When the band of the C-H stretch of CH bonded to two C and Ru (4 modes per cell) at the reacting site before the step C5H5* + H* → CpH (earlier: CpH dissociates at a bond to H) on bare Ru(0001) (1.0 nm² cell) is calculated with rev-vdW-DF2 (remark: not checked against measurements), the per-cell infrared absorption intensity for light polarized normal to the surface is 0.1 km/mol.